DFT results

| Crystal | Symmetry | System | Method | Remark | Work function [eV] |
|---|---|---|---|---|---|
| TaWS2Se2 | Cm, #8 | ultrathin sheet, 1L | TM | doubtful | 5.74 |
| Rh4InSe8 | F-43m | (001) surface, 5.3 Å film | r²SCAN+D3(BJ)-ATM | - | 5.06 |
| La2Pd6Al(0001) surface | R-3m, #166 | 5.8 Å thick film | r²SCAN | - | 3.99 |
| Pt3Pd2Zn4(10-10) surface | P-3m1, #164 | 11.1 Å thick film | GGA-PBEsol | - | 4.92 |
| Y3RuAl3Sn2 | P-62m | (10-10) surface, 6.2 Å film | r²SCAN | - | 3.71 |
| La2PtN2 | I4/mmm | (001) surface, 12.6 Å film | GGA-PBEsol | - | 2.50 |
| Y4RhNi(001) surface | C2/c, #15 | 10.1 Å thick film | HSE | - | 2.92 |
| HfPd8Al2 | Immm | (010) surface, 10.3 Å film | r²SCAN | - | 4.52 |
| YPd2Sn | - | slab model of the (110) surface, thickness ≈ 7 Å, Au substituted for the outermost Pd | GGA-PBEsol | - | 3.90 |
| CaZn3Al(100) surface | I4mm, #107 | 6.2 Å thick film | LDA | - | 3.91 |
| Ti3RhPt2 | - | slab model of the (110) surface, ~8 Å slab cut parallel to {110} of the tetragonal parent structure, with Au occupying the outermost Pt sites | GGA-PBEsol | - | 4.43 |
| PdAu2Sn4(010) surface | C2/m, #12 | 10.4 Å thick film | GGA-PBEsol | - | 4.50 |
| ScCoTiSi2(010) surface | C2/m, #12 | 7.7 Å thick film | r²SCAN+rVV10 | - | 4.37 |
| Y6CSe3S2(010) surface | C2/m, #12 | 5.8 Å thick film | r²SCAN | - | 2.64 |
| Zr2NiCu(001) surface | P21/m, #11 | 17.8 Å thick film | LDA | - | 3.37 |
| Pd5Sn(110) surface | Cmme, #67 | 4.5 Å thick film | r²SCAN+SOC | - | 5.00 |
| Ag2Cu3Al | - | slab model of the (001) surface, thickness ≈ 13 Å, indices referred to the ordered cell, Pt substituted for the outermost Ag | r²SCAN | - | 4.94 |
| Ca2In2Bi3(001) surface | C2/m, #12 | 10.5 Å thick film | HSE03 | - | 3.93 |
| FePt2(001) surface | I41/amd, #141 | 23.0 Å thick film | LDA | - | 5.17 |
| HfNb2WN4 | P-6m2 | (11-20) surface, 5.9 Å film | r²SCAN+SOC | - | 3.95 |
| Ti2WSi2 | - | slab model of the (101) surface, ~11 Å thick, indexed on the ordered crystal's axes | LDA | - | 4.19 |
| TiTa8 | I4/mmm | (100) surface, 14.7 Å film | HSEsol | - | 3.86 |
| MoAlN2(11-20) surface | P3m1, #156 | 9.0 Å thick film | rev-vdW-DF2 | - | 3.99 |
| IrPtGe4 | - | slab model of the (110) surface, thickness ≈ 8 Å, Pd substituted for the outermost Ir | HSE | - | 4.83 |
| PrFe2Si2 | I4/mmm | (101) surface, 3.6 Å film | PBEsol+SOC | - | 4.61 |
| Pd8CuGe2(001) surface | Immm, #71 | 11.5 Å thick film | r²SCAN | - | 4.94 |
| SrCuGaSi2(100) surface | I-4m2, #119 | 6.4 Å thick film | GGA-PBEsol | - | 3.90 |
| V3Cu(010) surface | Cmmm, #65 | 7.8 Å thick film | HISS | - | 4.40 |
| MgLaNiAl | - | (110) film, about 8 Å thick (on the ordered crystal's own axes), with Tl for the outermost Al | N12-SX | - | 3.86 |
| YRh2B2C(100) surface | I4/mmm, #139 | 9.4 Å thick film | HSE | - | 4.21 |
| TiNbO4 | - | slab model of the (110) surface, ~7 Å slab cut parallel to the {100} planes of the tetragonal parent structure | HSE | - | 4.19 |
| NiPt | I41/amd | (001) surface, 7.6 Å film | GGA-PBEsol | - | 5.47 |